First-principles data

r²SCAN+rVV10 run on a free-standing (001) film of 6 cation layers cut from monoclinic (P21/c) ZrO2, with 3 H2O taken up on each face per 27 Å² cell (remark: not checked against measurements; some molecules are loosely bound and turn easily; sensitive to the arrangement of H) finished: avg. bond length of H₂O bound to 1 cation (lower-E_vac face) = 2.44 Å, ⟨q_Bader⟩ for H₂O coordinated by 1 cation on the lower-E_vac surface = -0.03 e